## Ca3UO6 (tricalcium uranate) (R-3, rhombohedral), (01-12) facet
the study of adsorption in HSE06+D4 (starting from r2SCAN's structures) results
adsorption energy of H by HSE06+D4: -1.00 eV